[PBE] rhombohedral GaBP2 [R3m], +1.6% (0001) biaxial strain: mean electron effective mass = 0.34 m_e
[WC] ScInN2 [C2/m], +1.6% biaxial strain in the (001) plane: mean electron effective mass = 0.15 m_e
[PBE] Sr2ZrTiO6 [I4/m], -3% biaxial strain in the (110) plane (remark: doubtful: the result may have an error that comes from the set-up or the analysis): mean electron effective mass = 0.75 m_e
[PBEsol] rhombohedral ScGa3O6 [R3]: mean electron effective mass = 0.31 m_e
[r2SCAN] monoclinic ordered Hg0.25Cd0.75S0.75Te0.25 [Cm]: mean electron effective mass = 0.10 m_e
[PBEsol] rhombohedral BiInGa2O6 [R3], under +3.6% shear between [1-100] and [0001]: mean electron effective mass = 0.56 m_e
[revTPSS] monoclinic ordered PbS0.375Se0.375Te0.25 [Pm]: mean electron effective mass = 0.35 m_e
[PBE] rhombohedral ordered Na0.5Li0.5NbO3 [R3], +2% biaxial strain parallel to (0001), zero out-of-plane strain: mean electron effective mass = 1.11 m_e